Simulation summary

At the PET-MAD-S 1.6 (machine-learned potential) level, tetragonal LiCd2AlSe4 in I-4, no. 82 shows a volume per atom of 25.6 Å^3/atom.
According to PET-OMat-S (machine-learned potential), orthorhombic Sr3SnTe4 in Pmm2, no. 25 (uniaxially strained by +2% along [001]) has a volume per atom of 37.5 Å^3/atom.